crystal, system, functional, remark, impurity segregation energy with respect to the substitutional position in bulk Ru (negative = attractive) [eV]
Ge impurity at the (21-31) twin boundary of hcp Ru, "Ru substitutional site, 1.3 Å off the boundary plane, 1 solute/0.93 nm²", r2SCAN meta-GGA, this method missed its lab check, -1.00